According to r2SCAN meta-GGA, an unsupported Ø 1.18 nm nanowire with [110] axial orientation, made of Os-Al compound Os$_2$Al$_3$ (space group I4/mmm) (wire stoichiometry Al$_{21}$Os$_{14}$, 35 atoms in the 1D unit cell) (remark: partly reconstructed from the ideal cut; magnetic here, unlike the bulk, perhaps spuriously) has a mean change in bond length on relaxing from the ideal cut of -1.0 % and a largest distance between nuclei across the wire of 10.9 Å.
At the r2SCAN meta-GGA level, an unsupported Ø 0.78 nm nanowire with [100] axial orientation, made of trimolybdenum silicide (Mo$_3$Si) (space group Pm-3n) (wire stoichiometry Mo$_{12}$Si$_4$, 16 atoms in the 1D unit cell) (remark: magnetic here, unlike the bulk, perhaps spuriously) shows a mean change in bond length on relaxing from the ideal cut of -2.9 % and a largest distance between nuclei across the wire of 6.3 Å.